Simulation summary

Within HSE06, MoCo3Ni4(100) surface (#139) (3.5 Å thick film) is found to have a net magnetic moment μ of 1.19 μB/atom.